DFT results

| Formula | System | Functional | Remark | Result |
|---|---|---|---|---|
| bare (100) face of TiN | MoCl5 adsorbed on a full inhibitor layer of phenylphosphonic acid (bound by PhPO3H2 → PC6H6O3* + ½ H2; 4.5 per nm²), surface cell area 1.78 nm², p = 10 Pa | transition-state theory on r2SCAN+rVV10 | not checked against measurements; each molecule is taken to wait as the bound ion; the adsorbed precursor is ionized, so this holds only at about one per cell; with estimated vibrations | log10 θ_eq of the intact molecule at 400 °C, neglecting reactions -0.1 |
| amorphous MoO3 with 4.1 OH per nm² (a model of molybdenum's native oxide), carrying the product of Ru(PhEt)(Et-chd) → Ru(PhEt)* + Et-chd | reaction Ru(PhEt)* + H2 → Ru(H2)* + PhEt, 1.46 nm² periodic slab model | HSE06-D3(BJ)//r2SCAN+rVV10 | not checked against measurements; a lower path may exist; a structure isn't fully relaxed; from a constrained structure, not a true saddle; includes a rearrangement of the surface; its electronic state is in doubt; one patch of a glass that a learned potential made; the precursor's own reaction is doubtful | reaction barrier from the adsorbed state 1.20 eV |
| pristine Ru(0001) | reaction [C6H5O]* + Hf(NMe2)4 → NMe2* + [C6H5O]Hf(NMe2)3* (Hf(NMe2)4 = tetrakis(dimethylamido)hafnium) at a full inhibitor layer of phenol (bound by phenol → C6H5O* + ½ H2; 2.5 per nm²), less one molecule per cell,, 1.57 nm² periodic slab model | r2SCAN+rVV10 | not checked against measurements | ΔE_r for forming the adsorbed products from the non-interacting reactants -2.25 eV |
| wurtzite CoO(0001) with 5.7 bridging OH per nm² (a model of cobalt's native oxide) | reaction C6H11O* + H* → C6H12O at a full inhibitor layer of 3-hexyne (bound by hexyne + H* → C6H11*; 2.8 per nm²), 1.40 nm² cell | transition-state theory on rev-vdW-DF2//r2SCAN+rVV10 | r2SCAN+rVV10 missed its lab check on layers' densities and losses; the saddle may be that of another motion; this method nearly closes the oxide's gap | lg(r_net / s⁻¹) per site, competing pathways excluded, T = 150 °C -4.1; lg(r_net / s⁻¹) per site, competing pathways excluded, T = 250 °C -0.7; lg(r_net / s⁻¹) per site, competing pathways excluded, T = 350 °C 1.6; lg(r_net / s⁻¹) per site, competing pathways excluded, T = 450 °C 3.3 |
| bare a-HfO2 | bis(ethylcyclopentadienyl)ruthenium adsorbed, 1.19 nm² periodic slab model | ωB97M-V//r2SCAN+rVV10 | not checked against measurements; crowded by its periodic images; one patch of a glass that a learned potential made | adsorption energy for molecular (undissociated) adsorption, negative if favorable -1.56 eV |
| non-crystalline Ta2O5 with 4.7 surface OH groups per square nanometer | reaction Mo(MeCp)(CO)2(NO) → Mo(MeCp)(CO)(NO)* + CO (Mo(MeCp)(CO)2(NO) = dicarbonyl(methylcyclopentadienyl)(nitrosyl)molybdenum), 1.27 nm² periodic slab model | optB88-vdW//r2SCAN+rVV10 | r2SCAN+rVV10 missed its lab check on barriers; one patch of a glass that a learned potential made; other bonds change too; the slab has a lower form | reaction barrier from the adsorbed state 1.43 eV; ΔE‡ relative to the separated reactants 0.00 eV |
| NH2/H-terminated Si(100)-(2×1) (one of each per dimer, all NH2 on the same side of the dimer row) | reaction Si-H* + MoOCl4 → Si-Cl* + MoHOCl3, surface cell area 1.18 nm², p = 10 Pa | transition-state theory on optB88-vdW//r2SCAN+rVV10 | r2SCAN+rVV10 missed its lab check on sticking probabilities; an electron probably moves on adsorption; with estimated vibrations | lg(r_net / s⁻¹) per site, competing pathways excluded, T = 150 °C 3.3; lg(r_net / s⁻¹) per site, competing pathways excluded, T = 250 °C 4.1; lg(r_net / s⁻¹) per site, competing pathways excluded, T = 350 °C 4.0; lg(r_net / s⁻¹) per site, competing pathways excluded, T = 450 °C 3.8 |
| non-crystalline Al2O3 with 7.2 surface OH groups per square nanometer | reaction [C8H18O3P]H* + MoCl5 → [C8H18O3P]MoCl4* + HCl at a full inhibitor layer of octylphosphonic acid (bound by OctPO3H2 → OctPO3H2*; 4.5 per nm²), 1.11 nm² periodic slab model | optB88-vdW//r2SCAN+rVV10 | not checked against measurements; a chelated product may be lower; one patch of a glass that a learned potential made; the reference layer relaxed to a lower form; the slab has a lower form | ΔE_rxn (separated reactants → separated products) 1.72 eV |
| dimerized (100) face of Si0.5Ge0.5 (2×1 reconstruction, every dimer atom singly Cl-terminated) | reaction PH2(tBu) → PH(tBu)* + H* (PH2(tBu) = (tert-butyl)phosphine), surface cell area 1.22 nm², p = 10 Pa | transition-state theory on r2SCAN+rVV10 | this method missed its lab check on sticking probabilities; a lower, reacted state exists; one random arrangement of the alloy; the product can fall back, so it assumes a further step that takes 1 s; with estimated vibrations | lg(r_net / s⁻¹) per site, competing pathways excluded, T = 150 °C -17.1; lg(r_net / s⁻¹) per site, competing pathways excluded, T = 250 °C -16.3; lg(r_net / s⁻¹) per site, competing pathways excluded, T = 350 °C -15.8; lg(r_net / s⁻¹) per site, competing pathways excluded, T = 450 °C -15.4 |
| bare W(110) | reaction [C4H9S]* + SiH3(NiPr2) → NiPr2* + [C4H9S]SiH3 (SiH3(NiPr2) = (diisopropylamino)silane) at a full inhibitor layer of butanethiol (bound by BuSH → C4H9S* + ½ H2; 6.1 per nm²), less one molecule per cell,, 1.48 nm² cell, gas at 10 Pa | transition-state theory on rev-vdW-DF2//r2SCAN+rVV10 | not checked against measurements; from a constrained structure, not a true saddle; the final products' energy is unknown; the reference layer relaxed to a lower form; with estimated vibrations | lg(r_net / s⁻¹) per site, competing pathways excluded, T = 150 °C -33.6; lg(r_net / s⁻¹) per site, competing pathways excluded, T = 250 °C -27.5; lg(r_net / s⁻¹) per site, competing pathways excluded, T = 350 °C -23.3 |
| amorphous SiO2 with 4.1 OH per nm² | reaction C6H15Si* + H2O → C6H16OSi + H* at a full inhibitor layer of butyl(dimethylamino)dimethylsilane (bound by SiMe2(nBu)(NMe2) + H* → SiC6H15* + C2H7N; 2.1 per nm²), 1.45 nm² cell | ωB97M-V//r2SCAN+rVV10 | r2SCAN+rVV10 missed its lab check on layers' densities and losses; one patch of a glass that a learned potential made; the slab has a lower form | ΔE_r for forming the adsorbed products from the non-interacting reactants -0.17 eV; ΔE_rxn (separated reactants → separated products) 0.97 eV; gaseous product desorption energy 1.14 eV |
| pristine Cu(111) | reaction [C2H3O2]* + Ru(EtCp)(dmpd) → dmpd* + [C2H3O2]Ru(EtCp)* (Ru(EtCp)(dmpd) = (2,4-dimethylpentadienyl)(ethylcyclopentadienyl)ruthenium) at a full inhibitor layer of acetic acid (bound by AcOH → C2H3O2* + ½ H2; 6.7 per nm²), surface cell area 1.48 nm², p = 10 Pa | transition-state theory on optB88-vdW//r2SCAN+rVV10 | not checked against measurements; a surface atom is drawn up, over an unknown barrier; from a constrained structure, not a true saddle; with estimated vibrations | Arrhenius activation energy E_a with the adsorbed state as initial state, T = 250 °C 3.92 eV; log10(k/s⁻¹) from the adsorbed state at 250 °C -23.7; log10 of the reaction probability at 250 °C -38.1 |
| bare Mo(110) | Mo(CO)6 adsorbed on a full inhibitor layer of octylphosphonic acid (bound by OctPO3H2 → PC8H18O3* + ½ H2; 5.9 per nm²), 1.54 nm² cell, gas at 10 Pa | transition-state theory on rev-vdW-DF2//r2SCAN+rVV10 | not checked against measurements; with estimated vibrations | log10 θ_eq of the intact molecule at 250 °C, neglecting reactions -10.4 |
| amorphous Si3N4 with 4.3 NH2 and 4.3 NH per nm², carrying the product of RuCpEt(CO)2 → RuC9H10O2* (with new covalent bonds) | reaction Ru(C5H5)Et(CO)2* + H2 → RuHEt(CO)2* + CpH, surface cell area 1.16 nm², p = 10 Pa | transition-state theory on r2SCAN+rVV10 | not checked against measurements; its edge-sharing tetrahedra may be unusually reactive; one patch of a glass that a learned potential made; the reference surface relaxed to a lower form; the slab has a lower form | common logarithm of k_des in s⁻¹ for the volatile product at 250 °C 11.4; log10 of the reaction probability at 250 °C -18.0 |
| bare Ir(111) | reaction MoO2Cl2 → MoO2Cl* + Cl* at a full inhibitor layer of butanethiol (bound by BuSH → C4H9S* + ½ H2; 5.7 per nm²), less one molecule per cell,, 1.59 nm² cell, gas at 10 Pa | transition-state theory on r2SCAN+rVV10 | not checked against measurements; from a constrained structure, not a true saddle; the adsorbed precursor is ionized, so this holds only at about one per cell; the product can fall back, so it assumes a further step that takes 1 s; the top may be a constrained point on the way into the layer; with estimated vibrations | lg(r_net / s⁻¹) per site, competing pathways excluded, T = 250 °C 2.6; lg(r_net / s⁻¹) per site, competing pathways excluded, T = 400 °C 0.7; lg(r_net / s⁻¹) per site, competing pathways excluded, T = 550 °C -1.8 |